NbWCo4 in P-6m2 / DFT (PBEsol) / volume: 11.9 A^3/atom
monoclinic B1 Ga1 P4 Y2 in Pm / optB88-vdW / DOS within ~0.2 eV of E_F: 0.136 states/eV per atom
trigonal Cd1 Mg3 Se6 Zn2 in P3m1 / HSE06@PBE / theoretical minimum direct band gap: 2.053 eV
orthorhombic Ba1 I1 P1 Pb1 in Pmm2, at 1.5 GPa / DFT (PBE) (remark: doubtful: the gap is so narrow that the bands may be crossed or inverted) / theoretical minimum direct band gap: 0.780 eV